DFT results

formula  case  theory  remark  result
Ni-site Si at the Σ11 symmetric tilt grain boundary with (113) boundary plane and [1-10] tilt axis in fluorite NiSi2  most stable site, one antisite atom per 0.72 nm²  r²SCAN  -  distance from the Si antisite atom to the nearest other Si atom 2.33 angstrom; q_Bader(Si antisite) 0.05 e; volume of the Voronoi cell centered on the antisite Si atom 14.8 Å^3
Si substituting for Mo at the coincidence interface of tetragonal MoSi2(110) with β-Si3N4(0001)  most stable site, one antisite atom per 0.53 nm², matched at 3:1 surface cells, rotated by 29.9°, Si3N4 strained by 3.1% and 2.8%  r²SCAN  an idealized interface, with no sites tried inside the Si3N4; the two sides sheared, so it depends on the coverage  distance from the Si antisite atom to the nearest other Si atom 2.42 angstrom; minimum Si-Mo separation at the Si antisite 2.93 angstrom; minimum Si-N separation at the Si antisite 3.23 angstrom; q_Bader(Si antisite) -0.14 e; volume of the Voronoi cell centered on the antisite Si atom 15.8 Å^3